Computed values

[r²SCAN+D3(BJ)] V2Ir3Zn in #123, copper replacing zinc, 1 in every 4 substituted: ΔE_sub = 0.8 eV
[HISS] EuCdSn(10-10) in #186, 4.2 Å slab: theoretical VBM–CBM gap = 0.0 eV